First-principles data

With r2SCAN, we obtain for a Zn atom (bonded to 3 O; 3.05 Å from the defect) at an O vacancy holding two H (charge +2; as one H on metal and a hydroxyl; the missing O was bonded to 1 In, 1 Ga and 2 Zn; nearest metals Ga at 1.8 Å, Zn at 2.1 Å, In at 2.3 Å, Zn at 2.5 Å and Zn at 3.3 Å) in amorphous phase of InGaZnO4 (270 K/ps quench) (remark: not checked against measurements; a learned potential made the glass; without the cell's charged background, about 0.2 eV higher per unit of positive charge; with the core hole its sign may differ) a ΔEB(Zn 1s, initial state) with respect to the pristine-film Zn average of 0.72 eV and a Zn 1s BE shift (initial state only, same atom, defective minus pristine) of -0.09 eV.

With harmonic transition-state theory on r²SCAN+rVV10//rev-vdW-DF2, we obtain for C2H4* → 2 CH2* on Ir(111) (remark: the same calculation in rev-vdW-DF2 missed its lab check on barriers) a lg(k_fwd/s⁻¹) at 200 °C of -1.7, a lg(k_fwd/s⁻¹) at 300 °C of 0.9, a lg(k_fwd/s⁻¹) at 400 °C of 2.8, a log10 of the site-normalized backward rate constant in s⁻¹ at unit coverages, 300 °C of 2.2 and a log₁₀ of the surface reaction probability per collision from the gas phase at 300 °C of -2.3.

With transition-state theory on r²SCAN+rVV10, we obtain for the reaction [C5H14NSi]* + HfCp(OMe)3 → OMe* + [C5H14NSi]Hf(C5H5)(OMe)2* (HfCp(OMe)3 = (cyclopentadienyl)trimethoxohafnium) at a full inhibitor layer of (dimethylamino)trimethylsilane (bound by SiMe3(NMe2) → SiC5H14N* + ½ H2; 2.0 per nm²) on W(110) (clean surface) (lateral cell area 1.48 nm², under 10 Pa of gas) (remark: not checked against measurements; with estimated vibrations) a log₁₀ of the Arrhenius prefactor for the surface reaction starting from the adsorbed state, in s⁻¹, at 250 °C of 7.1 and a log k (base 10, k in s⁻¹) for the surface reaction from the adsorbed state at 250 °C of -14.0.

With PBEsol (partly with r²SCAN force constants) + T-matrix and Boltzmann transport, we obtain for a vacant O lattice site in alpha-gallium oxide (R-3c) (neutral defects, 1 × 10²⁰ cm⁻³, directionally averaged) (remark: the same calculation in r2SCAN missed its lab check; may not be converged in the phonon mesh; the change in the bonds probably reaches beyond the atoms calculated; a lower structure may have been missed; this charge state may not be the stable one) a κL reduction at room temperature of 12 % and an extra thermal resistivity at room temperature of 8.6 m K/kW.

Calculations on the potassium–germanium neutral-atom pair in isolation (lowest electronic state found, relative to the separated-atom limit) with scalar-relativistic Hartree-Fock (remark: not checked against measurements) yield a two-body interaction energy at 0.2 Å separation of 11252.2 eV, a two-body interaction energy at 0.25 Å separation of 6873.2 eV, a two-body interaction energy at 0.3 Å separation of 4443.7 eV, a two-body interaction energy at 0.35 Å separation of 3033.6 eV, a two-body interaction energy at 0.4 Å separation of 2172.0 eV and a two-body interaction energy at 0.45 Å separation of 1599.9 eV.

Calculations on the aqueous species GaI(H2O)5²⁺ (singlet state, octahedral geometry) with ωB97M-V/SMD//B3LYP-D4 with no outer waters yield a WBI(Ga–I) of 0.90, a lowest Wiberg index between gallium and an aqua ligand of 0.36 and a WBI_max(Ga–OH₂) of 0.38.

Calculations on a pair made of a C antisite on the Si site and Sc incorporated on the Si sublattice (C_Si–Sc_Si) in 4H-silicon carbide (4H polytype, charge 0, Cs symmetry, local vibrational mode: the 3rd highest of 4, mostly of atoms other than the defect's C, in a phonon gap) with r2SCAN yield a squared amplitude of the mode's normalized mass-weighted eigenvector on one C atom 1.55 Å from the defect's C of 0.25, a squared amplitude of the mode's normalized mass-weighted eigenvector on one C atom 1.56 Å from the defect's C of 0.24 and a fraction of the mode's kinetic energy on a nearby C atom of 0.18.

With r²SCAN + transition-state theory with r²SCAN vibrations, we obtain for the Sc-site vacancy at the Sc/Si-terminated surface of the CrB-type ScSi(010) slab (most stable bulk-truncated termination) (remark: this method missed its lab check on pure metals' adatoms; uses lower magnetic states in which it wasn't relaxed) a log10 of the single-defect diffusivity in the [001] direction in cm² s⁻¹ at 300 °C of -27.7, a log10 of the mass-transfer surface diffusivity δs·Ds in cm^3/s along [001] at 100 °C, stoichiometric composition of -57.6, a log10 of the mass-transfer surface diffusivity δs·Ds in cm^3/s along [001] at 300 °C, stoichiometric composition of -40.7 and a log10 of the mass-transfer surface diffusivity δs·Ds in cm^3/s along [001] at 400 °C, stoichiometric composition of -36.0.

With r²SCAN+rVV10//rev-vdW-DF2, we obtain for the reaction chain-C6* → CCCCC* + C* on Al/Co-terminated CoAl(110) (chain-C6: a chain of bare carbon atoms) (remark: not checked against measurements; the slab's lower magnetic state isn't used) a surface reaction energy ΔE, each adsorbate in its own cell of -0.12 eV.

Calculations on Co at the (10-11)[1-210] symmetric tilt grain boundary of hcp Ru (ground-state solute position, one solute per 0.66 nm² of boundary) with r2SCAN yield a minimum Co-Ru distance from the solute of 2.49 Å, a Bader charge of the cobalt solute of 0.15 e, an on-site moment of the Co solute by Hirshfeld population analysis of 1.49 Bohr magnetons and a volume of the Voronoi polyhedron around the Co solute of 12.7 Å3.

Calculations on (Ca, Ta)-codoped w-GaN with Ca on 25% and Ta on 12.5% of cation sites (σ = 0, monodomain, single SQS configuration, Ga30Ca12Ta6N48) with PBEsol (remark: not checked against measurements) yield a 31 component of the piezoelectric stress tensor e of -0.62 C m⁻², a 15 component of the piezoelectric stress tensor e of -0.37 C m⁻² and a substrate-clamped piezoelectric coefficient (e31,f) of -0.86 C m⁻².

Calculations on the decomposition of surface-bound CHNH to surface-bound HCN and hydrogen adatom on Co(0001) with r²SCAN+rVV10//rev-vdW-DF2 (remark: the same calculation in rev-vdW-DF2 missed its lab check) yield an activation barrier relative to the adsorbed reactant of 1.29 eV.

With r²SCAN+rVV10, we obtain for the Si2H6 adsorption complex on Si0.5Ge0.5(100)-(2x1) at an hydrogen coverage of one atom per dimer atom (molecular adsorption, coverage 0.82 nm⁻²) (remark: one random arrangement of the alloy) a surface deformation energy of 0.01 eV, a distortion energy of the adsorbate, E_dist,ads of 0.05 eV, an adsorbate-slab interaction energy, excluding deformation energies of -0.42 eV and a nonlocal dispersion component of E_ads of -0.27 eV.

Calculations on F on O's site in rutile GeO2 (P42/mnm) (charge +1, no free-carrier scattering, 1e20 defects/cm³, averaged over directions) with r²SCAN + T-matrix and Boltzmann transport (remark: this method missed its lab check on dopants that give free carriers; the defect's scattering is probably a little low) yield a LTC at room temperature with the defect modelled solely by changes in interatomic force constants of 49.1 W/m-K.

With rev-vdW-DF2, we obtain for adsorbed Mo(CO)6 on Mo(110) with preadsorbed O at 11.4 atoms/nm² (slab cell with a surface area of 1.75 nm²) (remark: this method missed its lab check on clean surfaces; the layer rearranges into a higher form than its reference, and a lower one may exist; the layer has a lower arrangement that the search missed) an E_ads (negative if bound) of -1.23 eV and a change in adsorbate binding energy from the clean surface (positive = weakened, negative = strengthened) of 3.46 eV.

With ωB97M-V without VV10//ωB97X-D3(BJ), we obtain for gaseous SeOF4 (name: tetrafluorooxoselenium) (remark: not checked against measurements) a mean electronic polarisability at zero frequency of 5.42 Å3.

Calculations on the gas-phase dissociative electron attachment e⁻ + BF3(OMe2) → BF2(OMe2)⁻ (as loosely held pieces) + F with PBE0-D3(BJ)//ωB97X-D3(BJ) (remark: not checked against measurements) yield a reaction threshold energy from thermochemistry at 0 K of 6.45 eV.

Calculations on an intermediate of the gas-phase ligand exchange Nb((CH3)3CN)(N(CH3)2)3 + AlH3 → NbH((CH3)3CN)(N(CH3)2)2 + AlH2(N(CH3)2) (singlet, with both the reactant and the product bonds) with ωB97X-D3(BJ) yield a distance between the Al and N atoms that become bonded in the reaction of 1.92 Å and a MBO of the Al–N bond that forms in the reaction of 0.66.

With rev-vdW-DF2, we obtain for N2/PtSi(011), Si-terminated, axes b < a < c a d_N–N of the adsorbed species of 1.10 Å.

Calculations on the reactant-side complex (gas-phase oxidative addition, W(CO)5 + HI → WHI(CO)5) (multiplicity: singlet) with PBE0-D3(BJ)//ωB97X-D3(BJ) (remark: not checked against measurements) yield a ΔH_298 with respect to the isolated reactants of -83.5 kJ mol⁻¹.

Calculations on SiH3(NMe2) adsorbed on bare AlN(10-10) (coverage 1.08 per nm², reacted: split into SiC2H8N (on Al and N) and H (on Al), 1 Si-H bond opened) with rev-vdW-DF2//r²SCAN+rVV10 (remark: not checked against measurements; other products may be lower) yield a ΔE_ads, reactive, from the gas phase (exothermic < 0) of -3.69 eV.

With ωB97X-D3(BJ), we obtain for gaseous HfF2Cl (name: chlorodifluorohafnium) an ω_harm (mode 1 of 6, numbered by increasing wavenumber) of 55 cm⁻¹, an ω_harm (mode 2 of 6, numbered by increasing wavenumber) of 106 cm⁻¹, an ω_harm (mode 3 of 6, numbered by increasing wavenumber) of 147 cm⁻¹, an ω_harm (mode 4 of 6, numbered by increasing wavenumber) of 386 cm⁻¹, an ω_harm (mode 5 of 6, numbered by increasing wavenumber) of 642 cm⁻¹ and an ω_harm (mode 6 of 6, numbered by increasing wavenumber) of 648 cm⁻¹.

With r2SCAN, we obtain for P incorporated on the O sublattice (P_O) in magnesium oxide (q = -1) (remark: such values missed their lab check, which had only other elements; the frozen core may make Mg's shifts 10 to 20% too large) a Mg 2p core-electron binding energy shift ΔCEBE referenced to defect-free bulk (initial-state model, mean of 6 atoms at a distance of 2.3 Å from the defect centre) of -0.74 eV.

Calculations on a vacancy of Se in free-standing monolayer PdSe2 (pentagonal) with dielectric-dependent range-separated hybrid r²SCAN (remark: such values missed their lab check) yield a donor level (+/0) above Ev of 0.24 eV, a donor level (+/0) below Ec of 2.56 eV, an ε(+1/0) vs. vacuum of -6.06 eV, an acceptor level (0/-) above Ev of 2.17 eV, an acceptor level (0/-) below Ec of 0.64 eV and an ε(0/-1) vs. vacuum of -4.13 eV.

Calculations on the gas-phase dissociation RhCp(CO)(CNMe) → Rh(CO)(CNMe) + Cp (CNMe: methyl isocyanide) with r²SCAN-D4//ωB97X-D3(BJ) (remark: not checked against measurements) yield a ΔE_diss(0 K) of 3.65 eV.

Calculations on the band of the antisymmetric N-H stretch of hydrogen-bonded NH2 bonded to two Si (one mode per cell) at the reacting site after the step N-MoCl4* + NH3 → N-MoCl3(NH2)* + HCl (earlier: MoCl5 binds at N-H and loses Cl as HCl; one surface proton had also moved) on β-Si3N4(0001) with surface densities of 6.0 nm⁻² for NH2 and 6.0 nm⁻² for NH (1.5 nm² per periodic cell) with PBEsol (remark: such values missed their lab check in r2SCAN+rVV10; the product may have lower forms) yield a harmonic frequency of 2574 cm⁻¹.

With HSE06 on r²SCAN+rVV10 geometries, we obtain for titanium-doped Hf0.5Zr0.5O2 in the polar Pca2_1 phase, Ti on 6.25% of cation sites (film orientation (111), -1% biaxial strain, single quasi-random Hf15Zr15Ti2O64 supercell, lowest unconstrained path located for switching 32 formula units) (remark: not checked against measurements) a barrier height for polarization switching of 39.2 meV per formula unit.

With harmonic transition-state theory on optB88-vdW//rev-vdW-DF2, we obtain for cleavage of the Al–CH3CH(CH2)CH3 bond in adsorbed Al(CH3CH(CH2)CH3)F2, yielding AlF2* + CH3CH(CH2)CH3*, on Al/Ni-terminated NiAl(110) (remark: the same calculation in rev-vdW-DF2 missed its lab check on barriers) a lg(k_fwd/s⁻¹) at 200 °C of 3.6, a lg(k_fwd/s⁻¹) at 300 °C of 5.3, a lg(k_fwd/s⁻¹) at 400 °C of 6.4, a log10 of the site-normalized backward rate constant in s⁻¹ at unit coverages, 300 °C of 11.1 and a log₁₀ of the surface reaction probability per collision from the gas phase at 300 °C of 0.0.

With transition-state theory on r²SCAN+rVV10 (no better than guessing on published processes), we obtain for the initial uptake of tetrakis(tert-butoxo)hafnium after the inhibitor bis(dimethylamino)dimethylsilane (100 Pa; a layer with a one-molecule gap in each cell wherever it stays) on bare Cu(111) versus amorphous HfO2 with 6.7 OH per nm² (precursor at 10 Pa) (remark: this method missed its lab check on sticking probabilities; first steps on ideal surfaces, not a film's selectivity; one patch of a glass that a learned potential made; the limits are for a further step that takes 1 s or no time; this approach missed its lab check on selectivity; uptake on HfO2 is rough) a log10 uptake-rate ratio, Cu(111) over HfO2, at 350 °C (lower bound) of -1.2 and an upper bound of log_10(r_Cu(111)/r_HfO2), r = uptake rate, at 350 °C of 2.5.

With HSE06 ΔSCF on r²SCAN geometries, we obtain for N incorporated on the S sublattice (N_S) in 2H-tungsten disulfide (2H polytype, at the measured lattice, charge -1, atom: S with 3 W at 2.41 to 2.42 Å and 1 N at 2.76 Å, 2.8 Å from the defect) (remark: such values missed their lab check, which had only other elements) a S 2p core-level shift relative to the perfect crystal of -0.65 eV.

Calculations on the reaction 1/2 IrAl(s) + Al(CH3)3(g) → 1/2 IrAl3(s) + 3/4 C(s) + 9/4 CH4(g) with r²SCAN+rVV10//rev-vdW-DF2 (remark: this method missed its lab check, putting depositions too far uphill) yield a ZPE-uncorrected reaction energy (electronic energies only) of -1.73 eV, a thermodynamic driving force as ΔG of reaction at 200 °C, each gas at 1 bar of -2.08 eV, a thermodynamic driving force as ΔG of reaction at 300 °C, each gas at 1 bar of -2.16 eV and a thermodynamic driving force as ΔG of reaction at 400 °C, each gas at 1 bar of -2.23 eV.

With HSE06 on r²SCAN+rVV10 geometries, we obtain for rs-GaN with 8.33 cation% Ca and 4.17 cation% Ta (zero pressure, one Ga42Ca4Ta2N48 SQS) (remark: this method missed its lab check) a calculated VBM–CBM gap (counting any defect levels) of 2.25 eV.